Computed values

Task: estimate the PBEsol result for MgCdZnTe3 in Imm2, orthorhombic (remark: doubtful).
Answer: mean electronic relative permittivity 7.662, mean lattice thermal conductivity at 300 K 4.933 W/(m K), mean lattice thermal conductivity at 300 K with a single isotope of each element 5.043 W/(m K) and long-wavelength refractive index (mean over directions) 2.768

Q: What does PBEsol give for Cu4As in I4/m (-1.2% uniaxial strain along [110]) (remark: without LO-TO splitting)?
A: The highest zone-center phonon frequency is 213 cm⁻¹.

Q: What does AM05 give for ZnAl4As4S in R3m, rhombohedral?
A: The volume is 22.3 Å³ per atom.

Q: What does SevenNet-l3i5 (machine-learned potential) give for MnAg2 in P4/nmm, tetragonal (remark: not the ground state)?
A: The elastic constant C44 is 40.52 GPa, the Poisson's ratio (Hill average) is 0.330, the longitudinal speed of sound in a polycrystal is 3.691 km/s, the transverse speed of sound in a polycrystal is 1.860 km/s and the elastic Debye temperature is 239.2 K.

Q: What does r²SCAN give for In3GaP2Sb2 in R3m, rhombohedral (biaxially strained by +3.6% in the (0001) plane, cell otherwise fixed)?
A: The mean distance to the nearest neighbour is 2.624 Å, the shortest distance from In to its first shell of neighbours is 2.591 Å and the longest distance from In to its first shell of neighbours is 2.866 Å.

Task: estimate the DD-PBE0 result for Cs4H4TeS3 in Cm, monoclinic (lattice fixed to that of Rb4H4TeS3).
Answer: calculated smallest direct gap 2.913 eV

Task: estimate the GFN1-xTB (tight binding) result for L12 Ni3Si (+2.25% [110]/[001] shear strain).
Answer: energy relative to the unstrained cell 0.439 meV/atom and shear stress 0.460 GPa

Task: estimate the PBEsol result for W3NbC4 in P-6m2.
Answer: formation energy -0.24 eV per atom

Task: estimate the PBEsol result for Ti2HfRh3 in P4/mmm, tetragonal (remark: without LO-TO splitting).
Answer: highest zone-center phonon frequency 268 cm⁻¹

Q: What does HSE06 give for ordered Sn0.75Ge0.25O2 in Immm, orthorhombic?
A: The calculated band gap is 2.97 eV.

Task: estimate the rev-vdW-DF2 result for LaYRu2Co2B4 in C222, orthorhombic (uniaxial strain ε = +1.5% along [100]).
Answer: density of states within about 0.2 eV of the Fermi level 0.272 states/eV per atom, energy relative to the unstrained cell 2.763 meV/atom and uniaxial stress, positive in tension 4.336 GPa

Task: estimate the HSE06 result for Mg4GeS5 in I4, tetragonal.
Answer: formation energy -1.28 eV per atom